DFT results

Formula; Symmetry; Case; Method; Result
L12 Fe3Ga; Pm-3m; Li substituting for Fe, 1 in 24; GGA-PBEsol; "average DOS within approximately ±0.4 eV of the Fermi level 0.671 states/eV per atom; spin polarisation of the electronic states near the Fermi level -23.51 %; total spin magnetic moment of the cell 52.01 μ_B; max. atomic spin moment ms 2.363 μ_B"
thortveitite (Sc₂Si₂O₇); -; Pd replacing Sc, substituted fraction x = 1/8; GGA-PBEsol; "total spin magnetic moment of the cell 1 μ_B; max. atomic spin moment ms 0.574 μ_B"
ZrTi₂N₃; P3̄m1, #164; neutral Zr vacancy defect, cell size N_atoms = 48; HSE06; average DOS within approximately ±0.4 eV of the Fermi level 0.296 states/eV per atom
Cs3RbPt2Bi4; Amm2; -; r²SCAN; calculated Eg 0.67 eV
Ca₂RhZn₃; -; thin (101̄0)-oriented layer, with a thickness of about 9 Å, orientation given in the ordered crystal's own axes; optB88-vdW; electron work function 2.80 eV
MnAlSi; P4/nmm, #129; Ga replacing Al, substituted fraction x = 1/8; r²SCAN; ΔE_sub 0.35 eV
VSnS₂Se₂; Pm, #6; Bi replacing Sn (next to 1 S and 5 Se), x_Bi = 25%; rVV10; "average DOS within approximately ±0.4 eV of the Fermi level 0.516 states/eV per atom; spin polarisation of the electronic states near the Fermi level 31.45 %; total spin magnetic moment of the cell 2.071 μ_B; max. atomic spin moment ms 0.622 μ_B"
ordered Hf₀.₂₅Zr₀.₇₅Zn₂; P3m1, #156; neutral Zn vacancy defect (site 2 of 4), cell size N_atoms = 36; MS0; average DOS within approximately ±0.4 eV of the Fermi level 0.933 states/eV per atom